{"formula": "elementary step Ru(cyclo[C(CHCH3)CHCHCHCH])(ads) → Ru(ads) + cyclo[C(CHCH3)CHCHCHCH](ads) on the Ru(10-11) surface", "xc": "optB88-vdW//rev-vdW-DF2", "remark": "this method puts whole depositions too far uphill", "reaction energy relative to isolated adsorbed species, without coadsorbate interactions [eV]": -0.20}
{"formula": "BHOH* fragmentation step giving BH* + OH* on an Mo(321) slab", "xc": "rev-vdW-DF2", "remark": "not checked against measurements", "reaction energy relative to isolated adsorbed species, without coadsorbate interactions [eV]": -0.59}